Simulation summary

Formula; Symmetry; Functional; Remark; Result
PbSn2ZnSe3S; Cm; HSE06; -; "harmonic mean of the directional hole effective masses 0.411 m0; highest zone-center phonon frequency of the computed cell 248.3 cm⁻¹; ΔE_mix vs. Cm PbSn2ZnS4 and Cm PbSn2ZnSe4 6.787 meV per atom"
LiAuO2; Cmcm; vdW-DF2; doubtful; harmonic mean of the directional hole effective masses 1.924 m0
YSi2TaSe8; I-4m2; r2SCAN; -; harmonic mean of the directional hole effective masses 0.896 m0
CaLaAsSe; R3m; WC; -; harmonic mean of the directional hole effective masses 0.581 m0
ordered Zn0.5Cd0.5Ti2O5; Amm2; PBEsol; -; "harmonic mean of the directional hole effective masses 1.856 m0; polycrystalline shear modulus in the Voigt-Reuss-Hill approximation 18.80 GPa; VRH-averaged elastic modulus E 52.84 GPa; highest zone-center phonon frequency of the computed cell 960.3 cm⁻¹; ΔE_mix vs. Cmcm ZnTi2O5 and Cmcm CdTi2O5 7.695 meV per atom; Poisson's ratio (Hill) 0.406"
Ge2AlTaO6; R-3m; AM05; -; harmonic mean of the directional hole effective masses 0.658 m0
LiAgGeO3; P212121; PBEsol; -; "harmonic mean of the directional hole effective masses 2.340 m0; polycrystalline shear modulus in the Voigt-Reuss-Hill approximation 25.14 GPa; VRH-averaged elastic modulus E 67.70 GPa; highest zone-center phonon frequency of the computed cell 784.5 cm⁻¹; Poisson's ratio (Hill) 0.346; polycrystalline longitudinal sound velocity 4.511 km/s"
CsGaPH; P3m1; TASK; -; harmonic mean of the directional hole effective masses 0.923 m0
BeCdSi2As4; I-4; r2SCAN; -; "harmonic mean of the directional hole effective masses 0.224 m0; polycrystalline shear modulus in the Voigt-Reuss-Hill approximation 46.17 GPa; VRH-averaged elastic modulus E 115.0 GPa; elastic stiffness coefficient c11 119.1 GPa; elastic stiffness coefficient c12 51.28 GPa"
In5P3S3; Pmm2; PBEsol; -; "harmonic mean of the directional hole effective masses 1.057 m0; polycrystalline shear modulus in the Voigt-Reuss-Hill approximation 15.97 GPa; VRH-averaged elastic modulus E 41.89 GPa; Poisson's ratio (Hill) 0.311; polycrystalline longitudinal sound velocity 3.643 km/s; isotropic aggregate VS 1.907 km/s"
Zn6Te5Se; Cm; HISS; -; harmonic mean of the directional hole effective masses 0.291 m0
ordered Ga0.2Sc0.4Al0.4N; C2; r2SCAN; doubtful; harmonic mean of the directional hole effective masses 2.878 m0
Zn4VPN6; Cm; mBJ; -; harmonic mean of the directional hole effective masses 1.160 m0
YSO; Cmce; r2SCAN+D3(BJ); -; harmonic mean of the directional hole effective masses 0.602 m0
Ti2Pt2InSb; I-42d; r2SCAN+SOC; -; harmonic mean of the directional hole effective masses 0.750 m0
Cd4PbS4Se; R3m; SG4; -; harmonic mean of the directional hole effective masses 0.400 m0
Y2GeS; I-42d; r2SCAN; -; harmonic mean of the directional hole effective masses 0.992 m0
AuPS2; Pm; PBEsol+D3; doubtful; harmonic mean of the directional hole effective masses 0.862 m0
SnGe2SeTe2; P3m1; rVV10; -; "harmonic mean of the directional hole effective masses 0.243 m0; polycrystalline shear modulus in the Voigt-Reuss-Hill approximation 20.43 GPa; VRH-averaged elastic modulus E 51.00 GPa; elastic stiffness coefficient c11 78.62 GPa; elastic stiffness coefficient c12 20.93 GPa"
Ag2ZnBr4; I-4; PBEsol; -; "harmonic mean of the directional hole effective masses 0.995 m0; polycrystalline shear modulus in the Voigt-Reuss-Hill approximation 5.87 GPa; VRH-averaged elastic modulus E 15.68 GPa; elastic stiffness coefficient c11 23.54 GPa; elastic stiffness coefficient c12 17.72 GPa"
AuAlS2; Pccm; optB88-vdW; -; "harmonic mean of the directional hole effective masses 0.317 m0; polycrystalline shear modulus in the Voigt-Reuss-Hill approximation 16.69 GPa; VRH-averaged elastic modulus E 41.84 GPa; Poisson's ratio (Hill) 0.253"
Zn5S4Te; I-4m2; r2SCAN; -; harmonic mean of the directional hole effective masses 0.475 m0
Fr2BaPbF6; R3; N12; doubtful; harmonic mean of the directional hole effective masses 1.195 m0
AgCr2BiCl8; I422; PBEsol+U; not the ground state; "harmonic mean of the directional hole effective masses 2.183 m0; highest spin moment of any atom 3.978 μB"